Computed values

Sc2Ge2Te5 (P-3m1), +1% biaxial strain in the (11-20) plane, other dimensions held / rev-vdW-DF2 / strain-induced change in total energy: 1.281 meV atom⁻¹ / average of the two in-plane principal stresses (tension taken as positive): 0.753 GPa
willemite-II Si3N4 (I-43d), -4.5% biaxial strain in the (110) plane, other dimensions held / PET-OMAD-S+D3(BJ) (machine-learned potential) / strain-induced change in total energy: 82.25 meV atom⁻¹ / average of the two in-plane principal stresses (tension taken as positive): -33.62 GPa
Al7InN4P4 (Cm), +2% biaxial strain in the (010) plane / PET-MAD-S 1.6 (machine-learned potential) / strain-induced change in total energy: 9.523 meV atom⁻¹ / average of the two in-plane principal stresses (tension taken as positive): 4.874 GPa
Ta3V (P2/m), +1.6% biaxial strain parallel to (001) / PET-OMAD-S (machine-learned potential) / strain-induced change in total energy: 3.289 meV atom⁻¹ / average of the two in-plane principal stresses (tension taken as positive): 2.048 GPa
ordered In0.75Ga0.25Se (P3m1), -3% biaxial strain parallel to (0001) / PET-OMat-S+D3(BJ) (machine-learned potential) / strain-induced change in total energy: 14.42 meV atom⁻¹ / average of the two in-plane principal stresses (tension taken as positive): -2.904 GPa
ordered MoS1.5Se0.5 (Imm2), +3% biaxial strain parallel to (001) / PET-OMat-S+D3(BJ) (machine-learned potential) / strain-induced change in total energy: 11.99 meV atom⁻¹ / average of the two in-plane principal stresses (tension taken as positive): 3.274 GPa
W2MoO9 (Cmmm), +1.2% biaxial strain parallel to (001) / PET-OMat-S (machine-learned potential) / strain-induced change in total energy: 5.815 meV atom⁻¹ / average of the two in-plane principal stresses (tension taken as positive): 4.898 GPa
A15 Ta3Si (Pm-3n), uniaxial ε_[110] = +3%, ε_⊥ = 0 / PET-OMat-S (machine-learned potential) / strain-induced change in total energy: 13.63 meV atom⁻¹ / uniaxial stress (tension positive): 8.443 GPa